Computed values

We ran GGA-PBEsol on a neutral Ni-on-As antisite in YNi4As2 (P42/mnm) (supercell size: 28 atoms) and found that its near-Fermi-level density of states (DOS, window half-width ≈ 0.4 eV) is 0.840 states/eV per atom.
We ran r²SCAN on a Cu substitutional on Al in CaF2-type PtAl2 (substituted fraction x = 1/16) and found that its near-Fermi-level density of states (DOS, window half-width ≈ 0.4 eV) is 0.383 states/eV per atom.
We ran GGA-PBEsol on YPtCuGa2 (P4/nmm) (remark: doubtful: it relaxed to a cell whose proportions differ from the given one's by over 8%) and found that its near-Fermi-level density of states (DOS, window half-width ≈ 0.4 eV) is 0.515 states/eV per atom.
When a neutral I-on-Yb antisite in YbBi2O4I (P4/mmm) (32-atom cell) is calculated with GGA-PBEsol, the near-Fermi-level density of states (DOS, window half-width ≈ 0.4 eV) is 1.752 states/eV per atom.
We ran HSE12s on a neutral vacancy on the In sublattice in MgIn2Ga9 (P4/mmm) (supercell size: 24 atoms) and found that its near-Fermi-level density of states (DOS, window half-width ≈ 0.4 eV) is 0.349 states/eV per atom.
We ran r²SCAN on a neutral vacancy on the Al sublattice (8-fold site) in RhPt4Al5 (P4/m) (supercell size: 30 atoms) and found that its near-Fermi-level density of states (DOS, window half-width ≈ 0.4 eV) is 0.399 states/eV per atom.
We ran DFT-LDA on Au substituting for Cu (next to 6 Ag, 2 Cu and 4 Sn) in Ag2CuSn (Pm) (25% Au) (remark: doubtful) and found that its near-Fermi-level density of states (DOS, window half-width ≈ 0.4 eV) is 0.256 states/eV per atom.
We ran HSEsol on a neutral vacancy on the Ru sublattice (next to 6 Ru, 1 Sc and 7 Sn) in ScRu3Sn2 (P-3m1) (supercell size: 36 atoms) (remark: doubtful) and found that its near-Fermi-level density of states (DOS, window half-width ≈ 0.4 eV) is 0.227 states/eV per atom.
When a neutral Mn-on-Si antisite in CrMnCoSi (F-43m) (supercell size: 32 atoms) is calculated with GGA-PBEsol (remark: doubtful), the near-Fermi-level density of states (DOS, window half-width ≈ 0.4 eV) is 0.560 states/eV per atom, the degree of spin polarisation around EF is 51.34 %, the total spin magnetic moment of the cell is 18.96 μ_B and the largest local spin magnetic moment μ_spin is 2.730 μ_B.
When Cd substituting for Cu (site 1 of 2) in Cu3AsSe4 (I-42m) (6.67% Cd) is calculated with GGA-PBEsol (remark: doubtful: the average over energy may be far from the value at the Fermi level itself, and can even change the other way), the near-Fermi-level density of states (DOS, window half-width ≈ 0.4 eV) is 0.385 states/eV per atom.
We ran GGA-PBEsol on VF3 (Pnma) and found that its near-Fermi-level density of states (DOS, window half-width ≈ 0.4 eV) is 0.635 states/eV per atom, its degree of spin polarisation around EF is 100 % and its largest local spin magnetic moment μ_spin is 1.619 μ_B.
We ran r²SCAN+SOC on a neutral Sc-on-Pd antisite (14-fold site) in Sc5RhPd4 (P4/mmm) (40-atom cell) and found that its near-Fermi-level density of states (DOS, window half-width ≈ 0.4 eV) is 0.685 states/eV per atom.
We ran r²SCAN+SOC on Ge substituting for P (site 5 of 6) in TaNb3AsP3 (Cm) (1 in 12) and found that its near-Fermi-level density of states (DOS, window half-width ≈ 0.4 eV) is 0.311 states/eV per atom.
We ran WC on MgTiFe4 (F-43m) (remark: doubtful) and found that its near-Fermi-level density of states (DOS, window half-width ≈ 0.4 eV) is 0.922 states/eV per atom, its degree of spin polarisation around EF is -9.87 % and its largest local spin magnetic moment μ_spin is 1.876 μ_B.
When a neutral Sn-on-Sc antisite (site 1 of 2) in Sc4SnBiN2 (P-6m2) (supercell size: 32 atoms) is calculated with HSE, the near-Fermi-level density of states (DOS, window half-width ≈ 0.4 eV) is 0.361 states/eV per atom.
We ran GGA-PBEsol on Nb4MnMo (P2/m) and found that its near-Fermi-level density of states (DOS, window half-width ≈ 0.4 eV) is 0.699 states/eV per atom.
We ran HSE on a Ga substitutional on Al (site 4 of 4) in TiAg2Al9 (P4/mmm) (Ga doping level: 5.56%) and found that its near-Fermi-level density of states (DOS, window half-width ≈ 0.4 eV) is 0.328 states/eV per atom.
We ran HSE12s on tetra-auricupride (AuCu) and found that its near-Fermi-level density of states (DOS, window half-width ≈ 0.4 eV) is 0.232 states/eV per atom.
When MgAuZn2 (I4/mmm) is calculated with vdW-DF-cx, the near-Fermi-level density of states (DOS, window half-width ≈ 0.4 eV) is 0.235 states/eV per atom.
When a neutral Si vacancy in Ti4SiC2S (P-6m2) (32-atom cell) is calculated with r²SCAN, the near-Fermi-level density of states (DOS, window half-width ≈ 0.4 eV) is 0.413 states/eV per atom.
We ran HISS on D022 VAl3 (remark: doubtful: the average over energy may be far from the value at the Fermi level itself, and can even change the other way) and found that its near-Fermi-level density of states (DOS, window half-width ≈ 0.4 eV) is 0.193 states/eV per atom.
When an Al substitutional on Pt in Cu3Au-type Pt3In (substituted fraction x = 1/24) is calculated with r²SCAN+SOC, the near-Fermi-level density of states (DOS, window half-width ≈ 0.4 eV) is 0.511 states/eV per atom.
We ran r²SCAN+D3(BJ)-ATM on TiPt2Se3Te3 (P3m1) and found that its near-Fermi-level density of states (DOS, window half-width ≈ 0.4 eV) is 0.387 states/eV per atom, its degree of spin polarisation around EF is 37.95 % and its largest local spin magnetic moment μ_spin is 0.366 μ_B.
When BaIrGa2 (P63/mmc) is calculated with r²SCAN+SOC, the near-Fermi-level density of states (DOS, window half-width ≈ 0.4 eV) is 0.620 states/eV per atom.
When Y6PdCu5 (Cmmm) is calculated with HSE, the near-Fermi-level density of states (DOS, window half-width ≈ 0.4 eV) is 0.536 states/eV per atom.
When Ti13Co2 (P-1) is calculated with BEEF-vdW, the near-Fermi-level density of states (DOS, window half-width ≈ 0.4 eV) is 1.313 states/eV per atom.
When a S substitutional on Cl in melanothallite (Cu2OCl2) (S doping level: 25%) is calculated with r²SCAN, the near-Fermi-level density of states (DOS, window half-width ≈ 0.4 eV) is 0.530 states/eV per atom.
We ran HSE on a neutral C-on-N antisite in Ta2CN (P-6m2) (supercell size: 32 atoms) and found that its near-Fermi-level density of states (DOS, window half-width ≈ 0.4 eV) is 0.445 states/eV per atom.
When Hf3Nb3CoSb2 (P-62m) is calculated with GGA-PBEsol, the near-Fermi-level density of states (DOS, window half-width ≈ 0.4 eV) is 0.605 states/eV per atom, the VRH shear modulus G is 73.04 GPa, the E_VRH is 190.0 GPa, the elastic constant C11 is 256.9 GPa, the elastic constant C12 is 119.6 GPa and the elastic constant C13 is 111.5 GPa.
When S substituting for P in Y2Pt6P (C2/m) (25% S) is calculated with optB88-vdW, the near-Fermi-level density of states (DOS, window half-width ≈ 0.4 eV) is 0.408 states/eV per atom.
When SrIrNiZn (R3m) is calculated with GGA-PBEsol, the near-Fermi-level density of states (DOS, window half-width ≈ 0.4 eV) is 0.668 states/eV per atom.
We ran TM on a neutral vacancy on the Zr sublattice in Zr2TiNi9 (P4/mmm) (supercell size: 48 atoms) (remark: doubtful: the average over energy may be far from the value at the Fermi level itself, and can even change the other way) and found that its near-Fermi-level density of states (DOS, window half-width ≈ 0.4 eV) is 0.644 states/eV per atom.